First-principles data

[r²SCAN+rVV10] BCl3 adsorbed on bare monoclinic ZrO2(001), coverage 0.93 per nm², intact (remark: the surface is metastable, as it has a lower form; at best metastable, as a reacted form is lower in r2SCAN+rVV10; a bond of the surface opens): shortest bond from adsorbate Cl to surface Zr = 2.75 Å, shortest bond from adsorbate B to surface O = 1.38 Å, largest change in B-Cl bond length on adsorption = 0.303 Å